At the r2SCAN, harmonic level, La3Ni2Si3 (Cmcm) shows a r2SCAN wavenumber of the lowest Γ-point optical phonon (negative when imaginary) of 53 cm^-1, a highest Γ-point phonon frequency without LO-TO splitting (r2SCAN) of 318 cm^-1, a minimum r2SCAN phonon frequency at cell-doubling zone-boundary points (negative if imaginary) of 26 cm^-1, a r²SCAN minimum phonon frequency (negative if imaginary, otherwise set to 0) of 0 cm^-1, a maximum phonon frequency (r2SCAN) of 318 cm^-1 and a first moment of the normalized r2SCAN phonon density of states of 170 cm^-1. According to r2SCAN+rVV10, AgInSiS4(211) surface (I-4) (remark: may be polar) has a surface energy of 0.56 J m-2. According to Boltzmann equation in the hybrid HSE06, rutile CoF2 (temperature: 300) (remark: without scattering by spins) has an orientationally averaged κ_ph at T = 300 K from the BTE with HSE06 force constants of 10.16 W m-1 K-1, a κ_L along the lowest-κ direction at 300 K (HSE06, BTE) of 8.30 W m-1 K-1 and an anisotropy factor κ_lat(max)/κ_lat(min) at T = 300 K from the BTE with the HSE06 hybrid functional of 1.67. At the r2SCAN meta-GGA level, CaB2C2 (I4/mcm) shows an average volume per atom of 10.6 Å3/atom. According to time-dependent r2SCAN, zinc blende Sn0.5Si0.5 has a main EELS peak energy (TDDFT) of 14.6 eV. According to HSE06 hybrid DFT, Sr5Nb5O17 (Pnnm) has a maximum local magnetic moment of 0.12 μ_B and a magnetic polarization J of 0.00 T. At the r2SCAN+D4 level, Y2SiCl2 (R-3m) shows an E_form of -1.86 eV atom⁻¹. According to HSE06 hybrid DFT, ZnGeO3 ilmenite has a lattice thermal conductivity along the a axis at 300 K from the Boltzmann transport equation with HSE06 of 10.17 W m-1 K-1, a bb component of the lattice thermal conductivity tensor at 300 K (BTE with HSE06 force constants) of 10.17 W m-1 K-1, a HSE06 lattice thermal conductivity κ_lat in the c direction at 300 K from the phonon Boltzmann equation of 6.38 W m-1 K-1, a phonon MFP at 50% of cumulative κ_L at 300 K from the HSE06 Boltzmann transport equation of 37.5 nm, a mean phonon thermal conductivity κ_ph at 300 K for isotopically pure material (Boltzmann transport, HSE06) of 9.05 W m-1 K-1 and a τ_4ph⁻¹/τ_tot⁻¹ for heat-carrying phonons at T = 300 K (HSE06, Boltzmann equation) of 10.3 %. According to r2SCAN+rVV10, Bi3InTe6 (R3m) has an E_form of -0.29 eV atom⁻¹. According to HSE06 hybrid DFT, CdBe4Te5 (I-4) has a calculated E_gap of 2.85 eV. At the r2SCAN+U level, MgAlCrO4(001) surface (Imma) shows a surface energy of 1.76 J m-2. At the r2SCAN meta-GGA level, Ti2CN (R-3m) shows a ρ(300 K) of 13.0 micro-ohm cm. At the r2SCAN meta-GGA level, DyCuGe (P6_3mc) shows an E_form of -0.78 eV atom⁻¹. According to Boltzmann equation in r2SCAN+U, V2Si2O7 (P-1) (remark: without scattering by spins) has a r2SCAN+U Boltzmann-transport phonon thermal conductivity anisotropy factor (highest/lowest direction) at T = 300 K of 1.04, a smallest principal value of the lattice thermal conductivity tensor at 300 K from the Boltzmann transport equation with r²SCAN+U of 7.25 W m-1 K-1 and a κ_l,avg at T = 300 K from r²SCAN+U of 7.40 W m-1 K-1. According to HSE06+D3, P4O3 (Pnma) has a net magnetic moment μ of 0.00 μB/atom. According to HSE06+D3, chalcopyrite-ordered GaSb0.5As0.5 has an E_form of -0.29 eV atom⁻¹. At the Boltzmann equation in r2SCAN+U level, GeVO(PO4) (P-1) (remark: without scattering by spins) shows a r2SCAN+U Boltzmann-transport phonon thermal conductivity anisotropy factor (highest/lowest direction) at T = 300 K of 1.46, a smallest principal value of the lattice thermal conductivity tensor at 300 K from the Boltzmann transport equation with r²SCAN+U of 3.24 W m-1 K-1 and a κ_l,avg at T = 300 K from r²SCAN+U of 3.87 W m-1 K-1. According to r2SCAN meta-GGA, HfCuCd2 (I4/mmm) has an average volume per atom of 18.2 Å3/atom. According to a learned potential, NaZnAl (Imma) (pair: Al Zn) has an energy cost of the most favorable two-atom site exchange from a machine learning interatomic potential, in cells relaxed by that potential and not by DFT of 0.00 eV and a MLIP energy of the most stable alternative ordering relative to the crystal (smallest cells, or any cell if clearly below the crystal, relaxed with the MLIP but not DFT) of 0.0 meV/atom. According to r2SCAN meta-GGA, the (112) surface of TbCoSi3 (I4mm) (no spin) has a surface energy of 1.42 J m-2. According to r2SCAN meta-GGA, ZrTa2C2 (R-3m) has a G-modulus of 166 GPa and a Young's modulus (Y) of 408 GPa. According to r2SCAN meta-GGA, Ga2GeO5(001) surface (I4_1/amd) has an ionization energy of 7.98 eV. At the r2SCAN meta-GGA level, NaAuGe (Imm2) shows a G-modulus of 25 GPa and a Young's modulus (Y) of 65 GPa. According to r2SCAN meta-GGA, the (311) surface of Fe2TiIn (Fm-3m) has a surface energy of 1.80 J m-2. According to r2SCAN meta-GGA, ordered Mg0.5Cd0.25Zn0.25S (I-42m) has an E_form of -1.26 eV atom⁻¹. At the r2SCAN+U level, CuNiV4O12 (C2) shows a crystallographic density D_x of 3.65 g/cm³ and an energy above the convex hull of competing phases of 8 meV/atom. According to r2SCAN meta-GGA, Dy2Tl (Pmmn) (remark: 4f moments left out; the magnetic order is undecided) has a maximum local magnetic moment of 0.31 μ_B, a magnetic polarization J of 0.12 T, a Fermi-level spin polarization magnitude of 52 % and an energy of the lowest non-ferromagnetic order relative to the ferromagnetic state of 1 meV per magnetic atom. At the r2SCAN meta-GGA level, the (102) surface of ZnBeO2 (I-42d) shows an ionization energy of 6.64 eV. According to r2SCAN meta-GGA, the (110) surface of Sc6In2N (Fm-3m) has a surface energy of 1.46 J m-2. According to r2SCAN meta-GGA, Sc3BO6 (Cmc2_1) has an average volume per atom of 10.1 Å3/atom. At the r2SCAN meta-GGA level, Na2Pt3Ge (R-3m) shows a net magnetic moment μ of 0.00 μB/atom. At the r2SCAN+U level, NiTi2O2(PO4)2 (P21/c) shows an E_form of -2.71 eV atom⁻¹.